When the recoil ejection of MgF3 from the surface of fluorinated MgO(111), with 13.1 bridging F per nm² (kick along the outward normal to the group MgF3 as a whole with ligands that it shared with its neighbours, which has 3 Mg-O and 6 F-Mg bonds to the surface and whose Mg lies 0.96 Å below the highest atom, 0.91 nm² cell at 0 K, one trajectory after a recoil of 19.11 eV) is calculated with r2SCAN molecular dynamics, the ΔPE at 74.6 fs is 12.96 eV.